First-principles data

MgCo5Zn7 in Imm2 | r²SCAN (remark: metallic, and in good metals electrons carry most of the heat) | Pugh's ratio B/G: 2.54 | v_l: 4.90 km/s | transverse sound velocity: 2.49 km/s | average elastic wave velocity v_m: 2.79 km/s | Debye temperature θ_D: 350 K | minimum lattice thermal conductivity: 0.97 W/m-K
TeSeO4 in Cc | r²SCAN | Pugh's ratio B/G: 1.57 | v_l: 3.70 km/s | transverse sound velocity: 2.17 km/s | average elastic wave velocity v_m: 2.41 km/s | Debye temperature θ_D: 286 K | minimum lattice thermal conductivity: 0.71 W/m-K